formula; space group; system; functional; remark; result
gaseous Ti(NMe2)3; -; name: tris(dimethylamido)titanium; binary-encounter-Bethe (BEB) theory on G0W0 levels//ωB97X-D3(BJ); not checked against measurements; "electron-impact total ionization cross section (TICS) at 8 eV 0.189 Å²; electron-impact total ionization cross section (TICS) at 10 eV 1.36 Å²; electron-impact total ionization cross section (TICS) at 12 eV 2.82 Å²; electron-impact total ionization cross section (TICS) at 15 eV 5.78 Å²; electron-impact total ionization cross section (TICS) at 20 eV 12.5 Å²; electron-impact total ionization cross section (TICS) at 30 eV 22.1 Å²"
hydroxylated α-cristobalite SiO2(101) (single silanols, 4.9 OH/nm²); -; "band of the rock of CH3 bonded to Si (the 3rd highest in wavenumber of 3 such; one mode per cell) at the reacting site before the step O-SiMe3* + InMe3 → O-InMe2* + SiMe4 (earlier: SiMe3(NMe2) binds at O-H and loses NMe2 as HNMe2), 1.6 nm² surface cell"; r2SCAN+rVV10; "not checked against measurements; less sure, as it couples to atoms that were held"; infrared intensity I⊥ (per cell, field perpendicular to the surface plane) 0.1 km/mol
monoclinic zirconium oxide; -; complex of Zr-site Sr and Zr-site Ta, charge -2, spin 1/2, about C1 symmetry, nucleus: O with 3 Zr at 2.07 to 2.36 Å and 1 Ta at 2.27 Å, 2.27 Å from the atom with the most spin; hybrid DFT (HSE06); the sign means little, as η is near 1; "¹⁷O quadrupole coupling constant -1.22 MHz; asymmetry parameter η 0.93"
amorphous SiO2 on amorphous InGaZnO4; -; "O atom (bonded to 1 H at 1.01 Å, 2 In at 2.12 to 2.19 Å and 1 W at 2.37 Å; bonded to the added H and W; 6.0 Å into the amorphous InGaZnO4 from the other interface) at W on Ga's site with added H (charge +3; spin moment 1 μB; 6.8 Å into the amorphous InGaZnO4 from the interface) in a stack"; r2SCAN ΔSCF on HSE06 geometries; "atoms' shifts narrowly missed their lab check; one small model of the interface; the mean of any spin-split line; includes a wider rearrangement of the stack; an unsure alignment"; EB − ⟨EB⟩ for O 1s (average taken inside the amorphous InGaZnO4 without the defect) 1.84 eV
excess helium atom in a-WN; -; one supercell, rate-limiting saddle of the lowest-barrier percolating path, W at 1.76 Å and N at 1.79 and 2.05 Å nearby, without ZPE; PBEsol on rescaled r2SCAN geometries; "not checked against measurements; for H in metallic glasses such barriers are mostly above the measured ones; a learned potential made the glass"; "activation energy for helium permeation per atom, relative to the gas 3.93 eV; activation energy of the diffusion coefficient 3.07 eV"
a-InGaZnO (In:Ga:Zn = 3:1:1); -; O atom (bonded to 2 In, 1 Ga and 1 Zn at 1.86 to 2.22 Å), pristine structure from quench run 6; DFT (r2SCAN); "such values missed their lab check; a learned potential made the glass"; "¹⁷O quadrupole coupling constant (C_Q) -1.96 MHz; electric field gradient asymmetry parameter 0.31"
HfO2 in the amorphous state; -; one triplet O2 molecule, solute at rest in its lowest-energy site in one amorphous cell, centred 2.48 Å from the nearest atom of the solute-free host, minimum solute–host separation r(O–Hf) = 2.45 Å; r2SCAN+rVV10; "a learned potential made the glass; the search can miss sites where the gas takes an electron or reacts"; "largest harmonic wavenumber of the guest species with the host immobilized 1550 1/cm; ω_harm of the guest (2nd highest mode, fixed host) 280 1/cm; ω_harm of the guest (3rd highest mode, fixed host) 240 1/cm; 4th highest harmonic frequency of the guest (host atoms fixed) 170 1/cm; 5th highest harmonic frequency of the guest (host atoms fixed) 160 1/cm; 6th highest harmonic frequency of the guest (host atoms fixed) 130 1/cm"
β-silicon nitride; -; complex of Si-site Ti and H in an interstitial position, energetically preferred configuration in each charge state; hybrid DFT (HSE06); not checked against measurements; "ΔEf (q = +1, EF = E_VBM) at a hydrostatic volume change ΔV/V0 = -1.5% 212 meV; ΔEf (q = +1, EF = E_VBM) at a hydrostatic volume change ΔV/V0 = +1.5% -209 meV; formation energy at -2% (001) biaxial strain relative to the unstrained crystal, charge state +1, Fermi level at the valence band maximum 373 meV; formation energy at +2% (001) biaxial strain relative to the unstrained crystal, charge state +1, Fermi level at the valence band maximum -444 meV; formation energy at -1% strain under [100] uniaxial stress relative to the unstrained crystal, charge state +1, energetically most favourable orientation, Fermi level at the valence band maximum 42 meV; formation energy at +1% strain under [100] uniaxial stress relative to the unstrained crystal, charge state +1, energetically most favourable orientation, Fermi level at the valence band maximum -90 meV"
elemental silver (Ag); #225; N in an interstitial position, in equilibrium with N2 at 1 bar, compound phases excluded; DFT (r2SCAN); this method missed its lab check on heats of solution; "log10 of the nitrogen solubility (atoms per host atom) at 100 °C -47.0; log10 of the nitrogen solubility (atoms per host atom) at 400 °C -27.9; log10 of the nitrogen solubility (atoms per host atom) at 800 °C -18.9"
ring adsorbate cyclo[CH2CH2CH2CH2CH2CH2CHCH] on θ-CuAl2(101) (Al/Cu-terminated); -; -; RPBE//rev-vdW-DF2; the same calculation in rev-vdW-DF2 missed its lab check; "adsorption energy (negative values indicate binding) 0.11 eV; reaction energy of formation from gaseous CH4 and gaseous H2 8.18 eV"
O dangling bond (backed by one Ge) with added H near the interface of GeO2 on Ge(110); -; depth in a-GeO2 = 1.6 Å, relative to interface 1; HISS; "one site in one model; a nearby site is lower; a lower state of another sort isn't counted; a lower structure may be missing; not checked against measurements"; energy gained on binding a free hydrogen atom when the Fermi level lies at the conduction band minimum of germanium 3.82 eV
rutile germanium oxide; #136; Ge-site Tc, charge -1, spin 1, about D2h symmetry, nucleus: Tc with 6 O at 2.00 to 2.01 Å, part of the defect and with the most spin; DD-PBE0 on HSE06 geometries; "transition-metal guests' couplings missed their lab check; the orbital term is left out, and may be large"; "a_iso for technetium-99 -400 MHz; technetium-99 anisotropic hyperfine coupling b (A∥ = a + 2b) 71.0 MHz"
a-InGaZnO (In:Ga:Zn = 1:2:1); -; "In atom (bonded to 6 O; 2.94 Å from the defect) at interstitial H (charge -1; as a hydroxyl; nearest metals In at 2.7 Å, In at 2.9 Å, Ga at 3.1 Å, Ga at 3.2 Å and In at 3.2 Å)"; DFT (r2SCAN); "such values missed their lab check, which had only other elements; a learned potential made the glass; metals trap two of the electrons, and in HSE06 such forms are almost never as stable as charge +1; includes a lasting rearrangement of the glass"; "¹¹⁵In nuclear quadrupole coupling constant (C_Q) -164 MHz; electric field gradient asymmetry parameter 0.28"
amorphous InGaZnO4 generated with a cooling rate of 270 K/ps; -; "In atom (with a share of the trapped electrons; neighbours O at 2.10, 2.14, 2.26, 2.29 and 2.61 Å; nearest metal Zn at 2.87 Å; 1.84 Å from the defect) at an O vacancy with one H 2.3 Å away (charge -1; as H on metal; the missing O was bonded to 2 In and 2 Zn; the metals nearest to the vacant site are Zn at 1.6 Å, In at 1.8 Å, Zn at 1.9 Å, In at 2.3 Å and Ga at 3.4 Å)"; r2SCAN ΔSCF; "not checked against measurements; a learned potential made the glass; it may ionize in a larger cell; metals trap two of the electrons, and in HSE06 such forms are almost never as stable as charge +1; without the cell's charged background, about 0.2 eV higher per unit of positive charge"; In 3d core-level binding energy shift relative to the In average in the defect-free film -0.67 eV
atomic I adsorbed on Si-terminated PtSi(011) (axes b < a < c) precovered with 4.4 PF3 per nm²; -; 1.58 nm² cell; rev-vdW-DF2; "this method missed its lab check on clean surfaces; the layer rearranges into a lower form than its reference; an adsorbed state may be short-lived; the search may have missed a lower arrangement of the layer"; "adsorption energy (negative values indicate binding) -2.18 eV; adsorption energy relative to that on the clean surface (positive = destabilized) 0.55 eV"
gaseous Ir(EtCp)(cod); -; name: (1,5-cyclooctadiene)(ethylcyclopentadienyl)iridium; binary-encounter-Bethe (BEB) theory on G0W0 levels//ωB97X-D3(BJ); not checked against measurements; "electron-impact total ionization cross section (TICS) at 8 eV 0.354 Å²; electron-impact total ionization cross section (TICS) at 10 eV 2.12 Å²; electron-impact total ionization cross section (TICS) at 12 eV 4.83 Å²; electron-impact total ionization cross section (TICS) at 15 eV 10.7 Å²; electron-impact total ionization cross section (TICS) at 20 eV 21.4 Å²; electron-impact total ionization cross section (TICS) at 30 eV 36.2 Å²"
hydroxylated (001) surface of anatase TiO2 with 4.7 terminal OH groups per nm²; -; C atom (bonded to 3 H and C) of intact adsorbed butanal, areal coverage of 0.78 per square nanometer; PBEsol ΔSCF on r2SCAN+rVV10 geometries; "not checked against measurements; the real surface's full reconstruction is left out; at best metastable, as a reacted form is lower; a bond of the surface opens"; core-level C 1s binding-energy shift (relative to C bonded to 3 H and C in gaseous butanal) -0.36 eV
HfC; Fm-3m; dissolved Fe, rich limits set by the pure elements or spontaneous vacancies, ignoring other compounds; RPBE on r2SCAN geometries; not checked against measurements; "Q_int (equilibrium, Hf-rich, from the most stable site) 3.13 eV; Q_int (equilibrium, C-rich, from the most stable site) 4.25 eV"
Si-site Cu complexed with H in the vicinity of the Si(001)–SiO2 interface; -; in the silicon, 3.6 Å away from interface 1; TASK; "one site in one model; one charge is only metastable; not checked against measurements"; Fermi energy relative to the Si VBM at which charge states -1 and -2 are equally stable 1.02 eV
pristine platinum (111) substrate; -; Mo atom (bonded to 2 O and 2 Cl, and to 2 Pt of the surface) of intact adsorbed MoO2Cl2, areal coverage of 0.94 per square nanometer; r2SCAN+rVV10; partly dissociated, with a bond stretched by over 18%; "Mo-O bond length (min) 1.68 Å; distance from Mo to its farthest bonded O neighbor 1.77 Å; Mo-Cl bond length (min) 2.37 Å; distance from Mo to its farthest bonded Cl neighbor 2.73 Å; closest Mo–Pt contact distance to the surface 2.48 Å; maximum bond length r_max(Mo–Pt_surf) 3.00 Å"
Mo atom inserted into amorphous ZrO2; -; averaged over cells with only the lowest-energy site of each counted; DD-PBE0 on r2SCAN geometries; "not checked against measurements; a learned potential made the glass"; "(6+/5+) CTL above the VBM 1.94 eV; (5+/4+) CTL above the VBM 2.66 eV; (4+/3+) CTL above the VBM 3.08 eV"
InF3 (01-12) surface; -; ligand transfer F* + SiBr4 → Br* + SiFBr3, which hands Br to a top In atom (originally bonded to 6 F), 1.17 nm² supercell; transition-state theory on r2SCAN+rVV10; this method missed its lab check on barriers; "log10 of the rate per empty site in s⁻¹ for gas-phase reactant at 1 Torr crossing the barrier at 150 °C 2.5; log10 of the rate per empty site in s⁻¹ for gas-phase reactant at 1 Torr crossing the barrier at 250 °C 2.1; log10 of the rate per empty site in s⁻¹ for gas-phase reactant at 1 Torr crossing the barrier at 350 °C 1.9; log10 of the rate constant (s⁻¹) from the adsorbed state at 150 °C 9.1; log10 of the rate constant (s⁻¹) from the adsorbed state at 250 °C 9.7; log10 of the rate constant (s⁻¹) from the adsorbed state at 350 °C 10.2"
the reaction Ti(N(CH3)2)3(Cp)* + H* → Ti(N(CH3)2)2(Cp)* + HN(CH3)2* on Si-terminated TiSi(210) (axes b < c < a); -; -; harmonic transition-state theory on rev-vdW-DF2; "this method missed its lab check on barriers; only an estimate, as no saddle converged; further bonds break past the saddle"; "base-10 logarithm of the per-site forward rate constant in s⁻¹ at 200 °C and unit coverages 0.3; base-10 logarithm of the per-site forward rate constant in s⁻¹ at 300 °C and unit coverages 2.5; base-10 logarithm of the per-site forward rate constant in s⁻¹ at 400 °C and unit coverages 4.0; log10 of the backward rate constant in site⁻¹ s⁻¹ at 300 °C and unit coverages -9.4"
reaction Ru(hfac)2(CO)2* → Ru(hfac)2(CO)* + CO* on Ru(0001) precovered with 13.2 Al per nm²; -; 1.59 nm² cell, hfac: hexafluoroacetylacetonate; RPBE//rev-vdW-DF2; "the surface itself rearranges; the search may have missed a lower arrangement of the layer"; transition-state energy relative to the gas-phase reactant 0.49 eV